First-principles data

Compound, System, Method, Remark, Result
SiI3N(CH3)2 on Si-terminated h-MoSi2(10-11), -, rev-vdW-DF2, this method missed its lab check on binding energies, harmonic Gibbs free energy of adsorption at 10 Pa and 200 °C 0.60 eV; harmonic Gibbs free energy of adsorption at 10 Pa and 300 °C 0.90 eV; harmonic Gibbs free energy of adsorption at 10 Pa and 400 °C 1.18 eV
elemental silicon (Si), Rh at a substitutional site (Rh(Si)), DFT-r2SCAN, -, minimum Rh–Si interatomic distance in charge state -1 2.27 angstrom; displacement of Rh from the lattice site in charge state -1 0.29 angstrom
reduced-density amorphous InGaZnO4 (ρ = 5.53 g cm⁻³), "Zn atom (bonded to 4 O; 3.03 Å from the defect) at an O vacancy holding one H (charge -1; as H on metal; the missing O was bonded to 1 In, 2 Ga and 1 Zn; nearest metals Ga at 1.8 Å, In at 2.5 Å, Ga at 2.5 Å, Zn at 2.7 Å and Zn at 2.9 Å)", LAK on r2SCAN geometries, "such values missed their lab check; a learned potential made the glass; it may ionize in a larger cell; metals trap two of the electrons, and in HSE06 such forms are almost never as stable as charge +1; includes a lasting rearrangement of the glass", C_Q(⁶⁷Zn) -22.5 MHz
germanium (Ge), "H interstitial (H(i)), charge state +1, free-carrier scattering neglected, defect concentration 1 × 10²⁰ cm⁻³", PBEsol (partly with r2SCAN force constants) + T-matrix and Boltzmann transport, "the same calculation in r2SCAN missed its lab check on dopants that give free carriers; the host's gap nearly or wholly closes in this functional; rough, as an atom is too loosely held to be harmonic", mean phonon-defect scattering rate at 0.5 THz (force-constant perturbation only) 0.0046 ns⁻¹; mean phonon-defect scattering rate at 1 THz (force-constant perturbation only) 0.094 ns⁻¹; mean phonon-defect scattering rate at 1.5 THz (force-constant perturbation only) 17 ns⁻¹; mean phonon-defect scattering rate at 2 THz (force-constant perturbation only) 36 ns⁻¹; mean phonon-defect scattering rate at 3 THz (force-constant perturbation only) 16 ns⁻¹; mean phonon-defect scattering rate at 4 THz (force-constant perturbation only) 2.5 ns⁻¹
"free-standing ZrO2 slab (parent phase: polar orthorhombic Pca21, orientation: (001), cation layers: 4)", "after in-plane cell relaxation, using pre-relaxation areas, no surface passivation, c as polar axis, P+ and P− faces as cut", r2SCAN on r2SCAN+rVV10 geometries, not checked against measurements, E_rel of the parent crystal (reference: bulk monoclinic P21/c) 50.0 meV per cation
gaseous diethyl sulfide (Et2S), "C atom (bonded to 2 H, C and S; one of 2 alike), isolated molecule", HSE06 ΔSCF on r2SCAN+rVV10 geometries, -, binding energy Eb of the carbon 1s level with respect to the vacuum level on a scale anchored to one measured peak 291.10 eV; XPS chemical shift of C 1s vs. C bonded to 4 H in CH4(g) 0.26 eV
a free-standing (111) film of 5 cation layers cut from polar orthorhombic (Pca21) Hf0.5Zr0.5O2, "polar axis c, Hf and Zr in alternate planes, 1×2 cell, with 1 × (OH⁻ added on the positive face and H⁺ added on the negative face) per 91 Å² cell", r2SCAN+rVV10, not checked against measurements, cation layer 1 effective coordination number (layers numbered from the +P face) 5.8; cation layer 2 effective coordination number (layers numbered from the +P face) 6.7; cation layer 3 effective coordination number (layers numbered from the +P face) 6.8; cation layer 4 effective coordination number (layers numbered from the +P face) 6.7; cation layer 5 effective coordination number (layers numbered from the +P face) 5.8
CCHC(C)CH(C)O_ads on ruthenium (10-11), -, r2SCAN+rVV10//rev-vdW-DF2, the same calculation in rev-vdW-DF2 missed its lab check, formation energy w.r.t. CH4(g) + H2O(g) + H2(g) 6.88 eV